formula; symmetry; system; theory; thermoelectric power for 10¹⁹ electrons/cm³ at 300 K in the DOS scattering model [μV K⁻¹]; Seebeck coefficient at 300 K and a hole concentration of 10¹⁹ cm⁻³ (scattering rate proportional to the DOS) [μV K⁻¹]
Ba3CeSe7; Imm2; temperature: 300, bands: hse06, doping: 19; Boltzmann transport with scattering in proportion to the density of states (r2SCAN's bands fitted to HSE06's, with spin-orbit coupling); -459; 352